According to LDA, a sheet of epsilon-InSe [P-6m2] (1 layer) has an effective mass of electrons of 0.17 mₑ.
According to PBE, HfSiN₂O [No. 9] (remark: doubtful: the result may have an error that comes from the set-up or the analysis) has an effective mass of electrons of 0.83 mₑ.